DFT results

At the r2SCAN level, NaVO3 (R3c) shows a r2SCAN-calculated ε_inf of 5.23. At the r2SCAN level, KIrO2 (R-3m, No. 166) shows a magnetic moment of 0.0 Bohr magnetons per atom. According to r2SCAN, SrN4 (Pnma, No. 62) has a mass per unit volume of 3.32 g cm⁻³, an E_hull (compound itself excluded from the hull) of 67 meV/atom and a crystal binding energy relative to isolated atoms of 4.52 eV atom⁻¹. According to Boltzmann equation in r²SCAN, chalcopyrite cadmium silicon diarsenide (temperature: 300, grain: 50) has an average lattice thermal conductivity at 300 K from the Boltzmann transport equation with r2SCAN of 7.71 W/m·K, a lattice contribution to the thermal conductivity along the least conducting axis at 300 K, calculated by solving the BTE with the r²SCAN functional of 7.16 W/m·K, a ratio of maximum to minimum directional lattice thermal conductivity at 300 K from the Boltzmann transport equation with the r2SCAN functional of 1.12, a mean fractional phonon linewidth at T = 300 K from r²SCAN Boltzmann transport calculations of 1.00 %, a r2SCAN BTE coherent share of κ_lat at 300 K of 1.52 % and a r²SCAN κl,avg at T = 300 K and grain size d = 50 nm of 2.4 W/m·K.